Computed values

- Cu2HgSnSe3Te in Cm, -1% biaxial strain in the (010) plane: MS-PBEl theoretical bandgap 0.00 eV